Simulation summary

Cs2NaAlSb2 (Ibam, no. 72) was studied in r2SCAN+rVV10, where its valence-band separation E_v1 − E_v2 equals 0.03 eV.